Q: What does r²SCAN give for SrYCuSe2S [Cmcm]?
A: The rms displacement of S along the a axis at 298 K is 0.086 angstrom, the b-axis RMS displacement of S at 298 K is 0.093 angstrom and the u_rms,∥c(S, 298 K) is 0.082 angstrom.